Calculated properties

Task: estimate the PBEsol result for CsF₆LiZr (P312).
Answer: harmonic mean of the directional hole effective masses 2.389 m_e, Voigt–Reuss–Hill shear modulus 10.06 GPa, Young's modulus E in the Hill approximation 26.40 GPa, C11 41.46 GPa and C12 18.86 GPa

Task: estimate the LDA result for Cd₃PbS₄ (Cm).
Answer: harmonic mean of the directional hole effective masses 0.887 m_e

Q: What does SCAN+rVV10 give for O₈P₂Zn₃ (P1̄)?
A: The harmonic mean of the directional hole effective masses is 1.710 m_e.

Q: What does r²SCAN+D3(BJ)-ATM give for S₄SnZr (P2₁)?
A: The harmonic mean of the directional hole effective masses is 1.090 m_e.

Task: estimate the PBEsol result for AlGa₃O₁₆Sb₄ (C2) (remark: doubtful).
Answer: harmonic mean of the directional hole effective masses 2.628 m_e

Q: What does PBEsol give for BeHgS₄Zn₂ (R3m)?
A: The harmonic mean of the directional hole effective masses is 0.452 m_e, the Voigt–Reuss–Hill shear modulus is 30.66 GPa, the Young's modulus E in the Hill approximation is 80.92 GPa, the C11 is 112.0 GPa and the C12 is 49.23 GPa.

Q: What does PBEsol+U give for CrF₆La (Fm3̄m) (remark: doubtful)?
A: The harmonic mean of the directional hole effective masses is 6.055 m_e.

Q: What does PBEsol give for β-CCuNS (R3m)?
A: The harmonic mean of the directional hole effective masses is 0.632 m_e.

Q: What does r2SCAN give for Hg₂In₃Li₃S₅Se₃ (P1)?
A: The harmonic mean of the directional hole effective masses is 0.515 m_e, the Voigt–Reuss–Hill shear modulus is 15.86 GPa, the Young's modulus E in the Hill approximation is 42.20 GPa, the energy relative to the composition-weighted average of Li₃Hg₂In₃Se₈ and Li₃Hg₂In₃S₈ in their P4̄ forms is 6.385 meV per atom, the Poisson's ratio (Voigt–Reuss–Hill average) is 0.330 and the isotropic aggregate V_P is 3.588 km s⁻¹.

Task: estimate the r²SCAN+rVV10 result for Ag₄Nb₃O₁₂Ta (Im3̄m).
Answer: harmonic mean of the directional hole effective masses 1.566 m_e

Q: What does r²SCAN+rVV10 give for KBa2BiO5 (Immm) (remark: doubtful)?
A: The harmonic mean of the directional hole effective masses is 3.392 m_e.

Task: estimate the LDA result for LiLuTe2 (P-3m1).
Answer: harmonic mean of the directional hole effective masses 0.279 m_e

Task: estimate the WC result for O₈SiTiZr₂ (Pm).
Answer: harmonic mean of the directional hole effective masses 1.558 m_e

Task: estimate the r2SCAN result for Cd₄S₇SeSn₂ (Pm).
Answer: harmonic mean of the directional hole effective masses 0.870 m_e and energy relative to the composition-weighted average of Cd₂SnSe₄ and Cd₂SnS₄ in their I4̄2m forms 1.336 meV per atom

Q: What does WC give for Al₄BaCaO₈ (Pm) (remark: doubtful)?
A: The harmonic mean of the directional hole effective masses is 2.594 m_e.

Q: What does HISS give for Br₃Cs₂F₂I (I4mm) (remark: doubtful)?
A: The harmonic mean of the directional hole effective masses is 2.054 m_e.